Calculated properties

## Ni$_{2}$PdCo$_{3}$ (P3m1)
EAM (force field) results
elastic tensor component C$_{44}$: 57.49 GPa
Poisson's ratio (Voigt–Reuss–Hill average): 0.337
aggregate compressional wave velocity V$_{P}$: 5.263 km/s
transverse wave speed c$_{T}$ in a polycrystalline solid: 2.609 km/s
Debye temperature (elastic): 382.6 K

## Np$_{2}$KS$_{6}$ (Immm)
r²SCAN results
spin polarization near the Fermi level: 100 %
maximum spin magnetic moment on a single atom: 3.301 Bohr magnetons

## Sc$_{6}$PAs$_{5}$ (C2/m)
HSE results
calculated band-gap energy: 0.00 eV

## AlCuTe$_{2}$ (Ama2)
HSE results
ρ$_{calc}$: 5.183 g/cc
mean NN distance: 2.585 Å
unit cell dimension a: 8.583 Å
unit cell dimension b: 8.563 Å
length of lattice vector c: 12.06 Å
experiment: AlCuTe2 (chalcopyrite, I-42d): density 5.5 g/cm³

## SnGe$_{9}$Si$_{2}$ (P$\bar{4}$m2)
PET-OMAD-S (machine-learned potential) results
cell volume per atom: 23.1 Å^3/atom

## ScSiIO$_{6}$ (P312)
DFT-LDA results
onset energy of strong light absorption (abs. coeff. 10/μm): 2.116 eV
power reflection coefficient at 589 nm: 32.94 %
real part of the complex refractive index at 589 nm: 3.636
Im(ñ) at 589 nm: 0.441
real part of the complex refractive index at 193 nm: 1.539
Im(ñ) at 193 nm: 1.580

## Zn$_{4}$HgS$_{3}$Se$_{2}$ (Imm2)
MS-PBEl results
remark: doubtful: it includes the strain energy of another functional's geometry
ΔH$_{f}$: -0.56 eV atom⁻¹

## Cd2GaBiO6 (R3)
vdW-DF2 results
remark: without LO-TO splitting
highest phonon wavenumber at q = 0 (without LO–TO splitting): 527 1/cm

## Zn$_{2}$Ge$_{2}$PAs$_{3}$ (P1), P1 ordered phase
GGA-PBEsol results
ΔH$_{f}$: -0.11 eV atom⁻¹

## In$_{3}$GaN$_{2}$Sb$_{2}$ (Pm)
rev-vdW-DF2 results
electronic DOS in a window of about ±0.2 eV centered on the Fermi energy: 0.304 states/eV per atom

## Zn$_{2}$MgCd$_{3}$Se$_{5}$Te (Cm), strained +2.25% in shear between [100] and [010]
GGA-PBEsol results
m$_{h}$* (harmonic average over directions): 0.216 m_e
strain energy per atom: 0.574 meV/atom
τ$_{shear}$: 0.304 GPa

## Li$_{4}$Cu$_{5}$ (I4/mmm)
PET-OMat-S (machine-learned potential) results
elastic tensor component C$_{44}$: 34.62 GPa
Poisson's ratio (Voigt–Reuss–Hill average): 0.326
aggregate compressional wave velocity V$_{P}$: 4.296 km/s
transverse wave speed c$_{T}$ in a polycrystalline solid: 2.182 km/s
Debye temperature (elastic): 312.5 K